compound  space group  case  functional  remark  result
ScGa3N4  Cm  electrons  r2SCAN + SOC  -  Seebeck coefficient at 600 K (doping 1e+18 per cm³) -391 μV/K; Seebeck coefficient at 600 K (doping 1e+19 per cm³) -202 μV/K; Seebeck coefficient at 600 K (doping 1e+20 per cm³) -66 μV/K
Sr6Se5S  C2/m  electron carriers  HSE06 + SOC  -  Seebeck coefficient at 600 K (doping 1e+18 per cm³) -577 μV/K; Seebeck coefficient at 600 K (doping 1e+19 per cm³) -380 μV/K; Seebeck coefficient at 600 K (doping 1e+20 per cm³) -191 μV/K; Seebeck coefficient at 600 K (doping 1e+21 per cm³) -53 μV/K
CoPS  Pbca  electron carriers  HSE06 + SOC  -  Seebeck coefficient at 600 K (doping 1e+18 per cm³) -707 μV/K; Seebeck coefficient at 600 K (doping 1e+19 per cm³) -509 μV/K; Seebeck coefficient at 600 K (doping 1e+20 per cm³) -320 μV/K; Seebeck coefficient at 600 K (doping 1e+21 per cm³) -175 μV/K
orthorhombic Bi2Se3  Pnma  electron carriers  r2SCAN + SOC  The undoped crystal's own electrons and holes change the coefficient by 10 μV/K or more up to 10¹⁹ per cm³ at 900 K, and the second set's often at heavier doping and lower temperature too. Those values hang on the gap, and on giving electrons and holes the same relaxation time. r2SCAN usually makes a gap too narrow. HSE06 gives these bands a gap of 0.99 eV  Seebeck coefficient at 600 K (doping 1e+18 per cm³) -569 μV/K; Seebeck coefficient at 600 K (doping 1e+19 per cm³) -377 μV/K; Seebeck coefficient at 600 K (doping 1e+20 per cm³) -187 μV/K; Seebeck coefficient at 600 K (doping 1e+21 per cm³) -60 μV/K